Calculated properties

| formula | space group | case | method | remark | result |
|---|---|---|---|---|---|
| AuAl | P2<sub>1</sub>/m | jump of one host Al atom into a neighboring Al vacancy, hop of 2.99 Å from Al Wyckoff position 2e (closest atom Au, 2.61 Å away) to a symmetry-equivalent position, Δr = (0.16, -0.5, 0.36) in reduced coordinates of the β = 92° cell | LAK + a wind-force scattering model | the same calculation in r2SCAN missed its lab check | electron-wind parameter K = ρZ_wind for I ∥ jump vector, counted negative when the wind drives the atom along the electron flow -91 μΩ cm |
| Cu2O(100) with 5.6 bridging OH per nm² (a model of copper's native oxide) | - | reaction HfCl4 → HfCl3* + Cl* at a full inhibitor layer of butanethiol (bound by BuSH + OH* → C4H9S* + H2O; 5.6 per nm²), less one molecule per cell,, 1.43 nm² cell | r2SCAN+rVV10 | not checked against measurements; from a constrained structure, not a true saddle; the top may be a constrained point on the way into the layer | transition-state level, with the zero of energy at the separated reactants 0.42 eV; change in transition-state energy on inhibition, inhibited minus uninhibited, most favourable site on each surface 1.65 eV |
| (CH<sub>3</sub>)<sub>3</sub>CN-precovered Mo(110) (1.7 (CH<sub>3</sub>)<sub>3</sub>CN per nm²) with adsorbed NH<sub>3</sub> | - | slab cell with a surface area of 1.75 nm² | rev-vdW-DF2 | - | shortest N–Mo bond length between adsorbate and surface 2.30 Å; longest nitrogen-hydrogen bond length in the adsorbate 1.03 Å |
| non-crystalline In–Ga–Zn oxide with [In]:[Ga]:[Zn] = 1:1:2 | - | O atom (neighbours Ga at 1.87 Å (which has 4 O), Zn at 1.93 Å (4 O), In at 2.06 Å (3 O); 3.46 Å from the defect) at an O vacancy (charge +1; the missing O was bonded to 1 In, 1 Ga and 2 Zn; nearest metals In at 1.8 Å, Zn at 2.4 Å, Zn at 2.4 Å, Ga at 2.7 Å and Zn at 3.4 Å) | LAK on r2SCAN geometries | a learned potential made the glass; this form is never the stable one in HSE06 | spin-up minus spin-down s-electron count in the atomic PAW sphere 0.004 electrons; on-site p spin magnetisation within the PAW radius 0.061 electrons |
| rutile tin dioxide | P4<sub>2</sub>/mnm | point defect Zn<sub>Sn</sub>, charge -2, atom: Sn with 6 O at 2.01 to 2.10 Å, 3.1 Å from the defect | r2SCAN ΔSCF | such values missed their lab check, which had only other elements | Sn 3d XPS chemical shift relative to the defect-free host -0.98 eV; initial-state Sn 3d binding-energy shift with respect to the pristine crystal -0.98 eV; screening contribution to the Sn 3d binding-energy shift with respect to the pristine crystal 0.00 eV |
| S substituting for Co at the Σ9 (221)[1-10] symmetric tilt grain boundary in fluorite CoSi2 | - | solute concentration at the boundary of 1 atom/1.27 nm² | RPBE | not checked against measurements | minimum segregation energy over all sites, relative to a substitutional site in bulk CoSi<sub>2</sub> (negative if bound) -0.03 eV |
| reaction Ru(chd)(CO)3* → Ru(CO)3* + chd* on Ru(0001) precovered with 7.5 H per nm² | - | 1.59 nm² cell, chd: 1,3-cyclohexadiene | rev-vdW-DF2 | DFT didn't follow the whole path | TS Ru···C distance (bond cleavage) 2.60 Å; absolute value of the transition-state imaginary frequency, frozen slab 71 cm⁻¹; transition-state net Bader charge of the adsorbate -0.84 e; ΔE<sub>ZPE</sub>‡ for the forward reaction -0.14 eV |
| amorphous TiO2 with 4.1 OH per nm² | - | reaction O-H* + Ru(tmm)(CO)3 → O-Ru(CO)3(tmm·H)* (Ru(tmm)(CO)3 = tricarbonyl(trimethylenemethane)ruthenium) at a full inhibitor layer of acetylacetone (enol) (bound by Hacac + OH* → C5H7O2* + H2O; 2.0 per nm²), 1.46 nm² cell, gas at 10 Pa | transition-state theory on HSE06-D3(BJ)//r2SCAN+rVV10 | not checked against measurements; from a constrained structure, not a true saddle; one patch of a glass that a learned potential made; the product can fall back, so it assumes a further step that takes 1 s; with estimated vibrations | log10(r<sub>net</sub> / s⁻¹) per site at 150 °C, competing reactions neglected -11.7; log10(r<sub>net</sub> / s⁻¹) per site at 250 °C, competing reactions neglected -12.2; log10(r<sub>net</sub> / s⁻¹) per site at 350 °C, competing reactions neglected -12.4 |
| thiophene adsorbed on Si(100)-(2×1), with one OH and one H on each dimer, and every OH on the same side of the row | - | molecular adsorption, coverage 0.85 nm⁻² | r2SCAN+rVV10 | - | energy cost of deforming the surface to its adsorbed geometry 0.06 eV; deformation energy of the adsorbate 0.00 eV; adsorbate-surface interaction energy relative to the deformed fragments -0.51 eV; nonlocal dispersion component of E<sub>ads</sub> -0.22 eV |
| Σ97 (5 5 12)[1-10] symmetric tilt grain boundary in bcc Ta | - | - | RPBE | not checked against measurements; may depend on the cell's size | separation work 4.29 J/m² |
| SiH2I2 adsorbed on Ge(100)-(2×1), with one H on each dimer atom | - | coverage 0.78 per nm², intact | ωB97M-V//r2SCAN+rVV10 | not checked against measurements | ΔE<sub>ads</sub> (negative means binding) -0.55 eV |
| a free-standing (010) film of 6 cation layers cut from polar orthorhombic (Pca21) HfO2 | - | polar axis c, with 2 H2O taken up on each face per 26 Å² cell | LDA on r2SCAN+rVV10 geometries | not checked against measurements | relative energy (references: bulk monoclinic P21/c and free H<sub>2</sub>O, 0 K) -87.2 meV per cation; polymorph energy of the bulk from which the slab was cut, measured from the monoclinic (P21/c) bulk 48.6 meV per cation |
| tetragonal (P42/nmc) HfO2 with Mg on 6.25% of the cation sites and compensating vacancies on 3.12% of the O sites | - | clamped to the polar phase's (111) plane at 0% biaxial strain, in its own lowest orientation, one quasi-random Hf30Mg2O62 cell | r2SCAN+rVV10 | the tetragonal cell is distorted, and is tetragonal only on average | cell volume normalized per cation site 32.72 Å^3; σ<sub>∥</sub> (mean in-plane stress, tensile positive) -0.3 GPa |
| NH<sub>2</sub>/NH-terminated amorphous Si<sub>3</sub>N<sub>4</sub> (4.3 NH<sub>2</sub>/nm², 4.3 NH/nm²) | - | (cyclopentadienyl)tris(dimethylamido)hafnium adsorbed on a full inhibitor layer of methanesulfonic acid (bound by MeSO3H + NH2* → CH3SO3* + NH3; 3.4 per nm²), less one molecule per cell,, in-plane cell area 1.16 nm² | ωB97M-V//r2SCAN+rVV10 | not checked against measurements; one patch of a glass that a learned potential made; the slab has a lower form | molecular E<sub>ads</sub>, negative for exothermic adsorption -1.11 eV |
| the gas-phase abstraction NiCl2 + H → NiCl + HCl | - | - | ωB97X-D3(BJ) | - | reacting Ni-Cl bond length in reactant 1 2.07 Å; Mayer bond order of the reacting Ni-Cl bond in the first reactant 1.15; Hirshfeld partial charge on the Ni atom of the first reactant 0.41 e |
| a-In-Ga-O (cation ratio In:Ga = 1:1) | - | H atom (neighbours Ga at 1.98 Å (which has 3 O); nearest O at 2.51 and 2.60 Å; H at 0.843 Å) at an O vacancy holding two H (charge +1; as H2; the missing O was bonded to 3 Ga; nearest metals Ga at 1.8 Å, Ga at 2.2 Å, Ga at 2.3 Å, Ga at 3.3 Å and In at 3.4 Å) | LAK on r2SCAN geometries | not checked against measurements; a learned potential made the glass; it may ionize in a larger cell; this form is never the stable one in HSE06 | isotropic hyperfine constant A<sub>iso</sub> of ¹H 48.3 MHz; ¹H HFCC (smallest-magnitude principal component) 29.8 MHz; ¹H HFCC (intermediate-magnitude principal component) 31.8 MHz; ¹H A-tensor principal value (largest by absolute value) 83.1 MHz |
| CH<sub>3</sub>OH* + F* → CH<sub>3</sub>O* + HF* on Ir(111) | - | - | rev-vdW-DF2 | - | TS O···H distance (bond cleavage) 2.38 Å; H–F distance in the transition state, forming bond 0.94 Å; absolute value of the transition-state imaginary frequency, frozen slab 225 cm⁻¹; transition-state net Bader charge of the adsorbate -0.42 e; ΔE<sub>ZPE</sub>‡ for the forward reaction -0.10 eV |
| amorphous form of InGaZnO<sub>4</sub> | - | Zn atom (bonded to 4 O; 3.88 Å from the defect) at interstitial H (charge -1; as a hydroxyl; nearest metals Zn at 2.5 Å, Zn at 2.5 Å, Ga at 2.7 Å, In at 2.9 Å and Ga at 3.0 Å) | r2SCAN | such values missed their lab check; a learned potential made the glass; it may ionize in a larger cell; metals trap two of the electrons, and in HSE06 such forms are almost never as stable as charge +1 | ⁶⁷Zn NMR quadrupolar coupling parameter C_Q -13.1 MHz; η<sub>Q</sub> 0.60 |
| gas-phase dissociation Mo(NtBu)2(NH2) → Mo(NtBu)2 + NH2 | - | - | ωB97M-V//ωB97X-D3(BJ) | not checked against measurements; a ground state's spin is unsure | dissociation energy at 0 K 4.08 eV |
| Ru(acac)(CO) adsorbed on Al-terminated RuAl(100) | - | acac: acetylacetonate | optB88-vdW//rev-vdW-DF2 | the same calculation in rev-vdW-DF2 missed its lab check | ΔE<sub>form</sub> (ref. Ru(s), CH<sub>4</sub>(g), H<sub>2</sub>O(g), H<sub>2</sub>(g)) 3.94 eV |
| HNMe2 adsorbed on hydroxylated α-Al2O3(0001), with 15.3 bridging OH per nm² | - | molecular adsorption, coverage 0.73 nm⁻² | RPA@PBEsol//r2SCAN+rVV10 | not checked against measurements | ΔE<sub>ads</sub> (negative means binding) -0.46 eV |
| palladium silicide | P-62m | point defect V<sub>Pd</sub>, Wyckoff site with 3 equivalent positions per conventional cell, point symmetry m2m, lowest such form identified | r2SCAN | the crystal distorts easily, so it may depend on the cell | relaxation volume V<sub>rel</sub> calculated with a supercell of 108 lattice sites -6.0 Å^3 |
| W (110), bare | - | MoO2Cl2 adsorbed on a full inhibitor layer of 3-hexyne (bound by hexyne → C6H9* + ½ H2; 3.4 per nm²), less one molecule per cell,, in-plane cell area 1.48 nm² | transition-state theory on optB88-vdW//r2SCAN+rVV10 | not checked against measurements; with estimated vibrations | Arrhenius activation energy for molecular desorption (400 °C) 4.18 eV; 250 °C rate constant for desorption as the intact molecule, as log10(k/s⁻¹) -22.3; 400 °C rate constant for desorption as the intact molecule, as log10(k/s⁻¹) -13.3; 550 °C rate constant for desorption as the intact molecule, as log10(k/s⁻¹) -7.6 |
| gas-phase reaction TeH(NMe2) → Te + HNMe2 | - | - | PBE0-D3(BJ) | not checked against measurements; spin-orbit coupling is treated only roughly | ΔH<sub>rxn</sub> at 298 K 58.1 kJ mol⁻¹; ΔrS(298 K, 1 bar) 124 J/(mol K) |